Calculated properties

[DFT-HSE06] AgGaS2 in Pmn21, (010) surface, 15.8 Å film: average nearest-neighbor distance = 2.294 Å, vertical distance between the film's topmost and bottommost nuclei = 14.21 Å, minimum distance between any two atoms = 2.157 Å